Simulation summary

Task: estimate the revPBE result for Sn3RbCs2Br9 (P-3m1, No. 164) (remark: doubtful: it includes the strain energy of another functional's geometry).
Answer: energy of mixing ΔE_mix (reference states: CsSnBr3 and RbSnBr3, both in space group Pm-3m) 0.058 meV per atom